DFT results

La<sub>4</sub>Ag<sub>2</sub>O (space group I4/mmm) by HSE06 -> frequency of the lowest Γ-point optical mode (negative values denote imaginary frequencies) 59.31 1/cm
YBS<sub>3</sub> (space group C2/m) by HSE06 -> calculated min. direct gap 2.661 eV
ScAlO<sub>3</sub> (space group Pm-3m) by evGW@r2SCAN -> calculated min. direct gap 5.076 eV
CuInGeO<sub>4</sub> (space group I-4) by r2SCAN -> volume 14.6 Å3/atom
ordered Cd<sub>0.6</sub>Hg<sub>0.4</sub>S<sub>0.6</sub>Se<sub>0.4</sub> (space group R3m) by PET-OMat-S (machine-learned potential) -> frequency of the lowest Γ-point optical mode (negative values denote imaginary frequencies) 19.72 1/cm, mean phonon thermal conductivity κ<sub>ph</sub> at a temperature of 300 K 1.641 W m-1 K-1, basal-plane (⊥ c) lattice thermal conductivity at T = 300 K 1.887 W m-1 K-1, κ<sub>L</sub> along the c axis at 300 K 1.149 W m-1 K-1, Tr(κ<sub>L</sub>)/3 at 300 K with zero isotopic mass variance 1.659 W m-1 K-1
MoIr (space group P4/mmm) by HSE06 -> formation energy -0.35 eV atom⁻¹
β-MoNi<sub>4</sub> by HSE06 (remark: without LO-TO splitting) -> highest-frequency Γ mode without LO–TO splitting 262 1/cm
TaV<sub>3</sub>WRu (space group Imm2) by r2SCAN -> calculated bandgap energy 0.00 eV
h-BN (space group P63/mmc), +4.5% shear strain between [0001] and [1-100] by HSE06 -> calculated bandgap energy 5.49 eV; vs expt.: unstrained BN (h-BN, P63/mmc): band gap 5.97 eV (approximate)
L12 CrPt<sub>3</sub> (space group Pm-3m) by PET-OMat-S (machine-learned potential) (remark: without LO-TO splitting) -> highest-frequency Γ mode without LO–TO splitting 198 1/cm
Sr2PtPd (space group Fm-3m) by HSE06 -> density of electronic states g(E) within roughly 0.2 eV on either side of the Fermi level 0.119 states/eV per atom
Hf<sub>2</sub>ScN (space group P6<sub>3</sub>/mmc), uniaxial strain ε = -2.4% along [11-20] by r2SCAN -> lattice constant c 15.72 Å, crystallographic density D<sub>x</sub> 9.904 g/cm3, ⟨d<sub>NN</sub>⟩ 2.468 Å, shortest Sc–X distance (X in the first shell) 3.151 Å, longest Sc bond length in the first coordination shell 3.237 Å, average transverse strain 0.544 %